Computed values

- beta-FeSe (space group P4/nmm): revPBE spin moment of Fe 2.29 μB